r2SCAN on r2SCAN+rVV10 geometries gives a surface Mo atom (bonded to 10 Mo, and to N of the adsorbate; 0.1 Å above the adsorbate-free surface's top heavy atom) beside reacted SiMe3(NMe2) (split into C4H12NSi (on Mo) and CH3 (on Mo)) on adsorbate-free Mo(110) (surface concentration Γ = 0.89 nm⁻²) (remark: other products may be lower) an initial-state Bader charge of Mo (no core hole) of 0.23 e and a final-state Bader charge of Mo, including the core-hole charge of -0.23 e.